Computed values

Task: estimate the RPBE//r2SCAN+rVV10 result for the reaction F(g) → F(surface) on silicon (100) surface, initially bare with p(2×2) buckled dimers, with 5.1 × 10¹⁴ F atoms/cm² adsorbed (1.18 nm^2 surface supercell) (remark: r2SCAN+rVV10 missed its lab check on metals).
Answer: ΔEr averaged over coverage from 0 to this value -5.36 eV

Q: What does RPBE//r2SCAN+rVV10 give for the reaction H(g) → H(surface) on initially bare Al(111), after adsorbing 7.3 H per nm² (0.83 nm² cell) (remark: r2SCAN+rVV10 missed its lab check; a rebuilt layer, which a real surface needn't reach)?
A: The ΔEr averaged over coverage from 0 to this value is -2.09 eV.

Task: estimate the RPBE//r2SCAN+rVV10 result for the reaction O(surface) + H2S(g) → S(surface) + H2O(g) on S-substituted monoclinic HfO2(-111) (6.9 O/nm² replaced, initially bare surface) (1.31 nm^2 surface supercell) (remark: not checked against measurements; a rebuilt layer, which a real surface needn't reach).
Answer: ΔEr averaged over coverage from 0 to this value 0.32 eV and interval-averaged reaction energy (coverage from 5.3/nm² to the current coverage) 0.41 eV

Task: estimate the HSE06//r2SCAN+rVV10 result for the reaction HF(g) → HF(surface, split or whole) on hydroxylated α-cristobalite SiO2(101) (4.9 single silanols/nm²) after adsorption of 4.9 HF/nm² (1.63 nm^2 surface supercell) (remark: not checked against measurements).
Answer: ΔEr averaged over coverage from 0 to this value -0.75 eV and interval-averaged reaction energy (coverage from 3.7/nm² to the current coverage) -0.59 eV